Computed values

crystal & symmetry & observed & theory & remark & formation energy [eV per atom] \\
\hline
CoNi2Ge & P4/mmm & - & AM05 & doubtful: it includes the strain energy of another functional's geometry & -0.2 \\
CsRbPdH4 & I-4m2 & - & PET-OMat-S (machine-learned potential) & - & -0.3 \\
Cr2N & I41/amd & Cr2N (hexagonal, P-31m): formation enthalpy -125.5 kJ/mol (298 K) & r2SCAN+rVV10 & - & -0.2 \\
MgMn2Pt9 & P4/mmm & - & DFT-PBEsol & - & -0.4 \\
Cd2NiC10N4O8H14Cl4 & P-1 & - & DFT (LDA) & - & -0.8 \\
ZnNi5 & Cmmm & - & DFT-r2SCAN & - & -0.1 \\
WOBr2I2 & P1 & - & rev-vdW-DF2 & - & -1.0 \\
Cs2LiBiI6 & Fm-3m & - & DFT-PBEsol & - & -1.2 \\
Li8Si & I4/mmm & - & DFT-r2SCAN & - & -0.1 \\
MgMnCu4Zn2 & P4/mmm & - & optPBE-vdW & doubtful: it includes the strain energy of another functional's geometry & 0.0 \\
BaCaHf2O6 & Fm-3m & - & DFT-PBEsol & - & -3.4 \\
ScSeS & P-1 & - & SevenNet-l3i5 (machine-learned potential) & - & -1.5 \\